First-principles data

[r²SCAN] orthorhombic SrCuO2: density = 5.34 g/cm³, energy above competing phases = -10 meV/atom, cohesive energy = 4.77 eV/atom [measured: density 5.32 g/cm³ (single crystal, X-ray density)]
[r²SCAN] Cr3Si-type Ti3Hg: density = 8.25 g/cm³, energy above competing phases = -55 meV/atom, states at Fermi level = 0.83 per eV per atom
[r²SCAN] Ca5Sb3 [P63/mcm]: density = 3.79 g/cm³, energy above competing phases = 12 meV/atom, cohesive energy = 3.44 eV/atom, states at Fermi level = 0.10 per eV per atom
[r²SCAN] Sc7In3 [Cmmm]: density = 4.73 g/cm³, energy above competing phases = 63 meV/atom, cohesive energy = 3.91 eV/atom, states at Fermi level = 0.63 per eV per atom
[r²SCAN] KHf4Se8 [R-3m]: density = 5.72 g/cm³, energy above competing phases = -10 meV/atom, cohesive energy = 5.16 eV/atom, states at Fermi level = 0.33 per eV per atom
[r²SCAN+rVV10] AgCdVO4 [Pnma]: density = 6.03 g/cm³, energy above competing phases = -25 meV/atom, cohesive energy = 4.76 eV/atom
[r²SCAN+rVV10] Na2SO4 [Pnma]: density = 2.79 g/cm³, energy above competing phases = -142 meV/atom, cohesive energy = 4.40 eV/atom [measured: Na2SO4 (Fddd): density 2.698 g/cm³ (given as specific gravity), cohesive energy 2877.2 kJ/mol (enthalpy of atomisation at 298 K)]
[rev-vdW-DF2] NdB [Cmcm]: density = 6.39 g/cm³, energy above competing phases = 39 meV/atom, states at Fermi level = 0.74 per eV per atom
[r²SCAN+rVV10] Cd2Zn2Te3Se [C2]: density = 5.73 g/cm³, energy above competing phases = 23 meV/atom, cohesive energy = 2.61 eV/atom
[rev-vdW-DF2] Ca4SbAsO [I4mm]: density = 3.70 g/cm³, energy above competing phases = 3 meV/atom
[r²SCAN] Na2Pb(BO3)2 [R-3]: density = 4.94 g/cm³, energy above competing phases = -9 meV/atom, cohesive energy = 5.17 eV/atom
[r²SCAN] FeSi-type OsSi [P213]: density = 13.46 g/cm³, energy above competing phases = -2 meV/atom, cohesive energy = 6.77 eV/atom [measured: density 13.71 g/cm³ (FeSi type)]
[r²SCAN] WZnAl2 [I-4m2]: density = 8.68 g/cm³, energy above competing phases = 34 meV/atom, cohesive energy = 4.28 eV/atom, states at Fermi level = 0.10 per eV per atom
[GGA-PBEsol] Sc2Ni12P7 [P-6]: density = 6.91 g/cm³, energy above competing phases = -41 meV/atom, states at Fermi level = 0.58 per eV per atom
[rev-vdW-DF2] Bi8Te3 [R-3m]: density = 8.79 g/cm³, energy above competing phases = 9 meV/atom, states at Fermi level = 0.07 per eV per atom
[r²SCAN] Cu2InGaSeS3 [P1]: density = 4.90 g/cm³, energy above competing phases = 14 meV/atom, cohesive energy = 3.69 eV/atom